| Formula | System | Method | Remark | E_ad (negative = bound) [eV] |
|---|---|---|---|---|
| SiH₃CH₃ adsorbed on Si-terminated Mo₃Si(110) precovered with 5.9 I per nm² | simulation cell of 1.35 nm² in the surface plane | r2SCAN+rVV10//rev-vdW-DF2 | the same calculation in rev-vdW-DF2 missed its lab check on clean surfaces | -0.24 |